Simulation summary

When an In atom (bonded to 6 O at 2.09 to 2.23 Å) in amorphous InGaZnO4 (defect-free, quenched sample 6) is calculated with HSE06 on r2SCAN geometries (remark: such values missed their lab check, which had only other elements; a learned potential made the glass), the QCC C_Q for In-115 is 146 MHz.